With hybrid DFT (HSE06), we obtain for the Sn2GeSeTe2(11-20) surface in No. 156 (4.3 Å thick film) a VBM depth below vacuum of 5.12 eV. Calculations on the ordered Sn0.5Ge0.5O2(1 1 0) surface in No. 109 (9.4 Å thick film) with DFT-PBE yield a VBM depth below vacuum of 7.94 eV.